First-principles data

Task: estimate the rev-vdW-DF2 result for the dissociation of adsorbed CH2NH2 into adsorbed CH2NH and H on the Al/Co-terminated CoAl(110) surface.
Answer: N–H distance in the transition state, breaking bond 1.39 Å, magnitude of the TS imaginary frequency with the slab atoms held fixed 1067 cm^-1, net adsorbate charge at the transition state from Bader analysis -0.70 e and E_ZPE(TS) − E_ZPE(IS) -0.13 eV